tantalum impurity at the CSL Σ9 (114)[1-10] symmetric tilt boundary in fcc rhodium, solute on the Rh site 0.7 Å away from the interface plane, boundary area of 1.23 nm² per solute atom; DFT-r2SCAN (remark: this method missed its lab check); segregation energy from a substitutional site in bulk Rh (negative if bound): 0.04 eV